Calculated properties

With HSE06 on r2SCAN geometries, we obtain for a Ga atom (bonded to 4 O at 1.82 to 1.89 Å) (the 3rd highest in coupling of 3 such) in amorphous InGaZnO4 of low density (5.24 g/cm³) (defect-free, quenched sample 7) (remark: such values missed their lab check; a learned potential made the glass) a ⁷¹Ga C_Q of -18.0 MHz.
With HSE06 on r2SCAN geometries, we obtain for a Ga atom (bonded to 4 O; 3.79 Å from the defect) at an O vacancy holding two H (charge 0; as two H on metals; the missing O was bonded to 3 Ga; nearest metals Ga at 1.8 Å, Ga at 1.8 Å, Ga at 2.5 Å, Ga at 3.1 Å and Ga at 3.5 Å) in am-Ga₂O₃ (remark: such values missed their lab check; a learned potential made the glass; the sign means little, as η is near 1) a ⁷¹Ga C_Q of -12.8 MHz.
With HSE06 on r2SCAN geometries, we obtain for a Ga atom (bonded to 5 O; 3.34 Å from the defect) at interstitial H (charge -1; as H on metal; nearest metals In at 1.8 Å, In at 1.9 Å, Ga at 3.1 Å, Ga at 3.3 Å and In at 3.3 Å) in amorphous In-Ga-Zn oxide (In:Ga:Zn = 10:1:1) (remark: such values missed their lab check; a learned potential made the glass; usually not the lowest form at this charge; includes a lasting rearrangement of the glass) a ⁷¹Ga C_Q of 21.8 MHz.
With r²SCAN, we obtain for a Ga atom (bonded to 4 O; 3.84 Å from the defect) at interstitial H (charge +1; as a hydroxyl; nearest metals Ga at 2.4 Å, Zn at 2.6 Å, Zn at 2.8 Å, Ga at 2.8 Å and In at 3.0 Å) in amorphous InGaZnO_x (In/Ga/Zn molar ratio 1/1/2) (remark: such values missed their lab check; a learned potential made the glass; the sign means little, as η is near 1) a ⁷¹Ga C_Q of 18.2 MHz and a quadrupole asymmetry parameter η of 0.93.